DFT results

According to r²SCAN, MgZnO2 (Pmc2₁) with 3.12% Ga on the Mg site, 6.6×10²⁰ Ga atoms/cm³ (ordered alloy, neutral dopants in a periodic supercell, undoped r2SCAN lattice parameters, without SOC) (remark: not checked against measurements) has a Fermi level relative to the conduction band minimum of 0.741 eV.
According to optB88-vdW//rev-vdW-DF2, CH3OH* → CH2OH* + H* on Mo(110) precovered with 7.1 CO/nm² (lateral cell area: 1.12 nm²) (remark: not checked against measurements) has a reaction energy with each species adsorbed separately of 0.09 eV.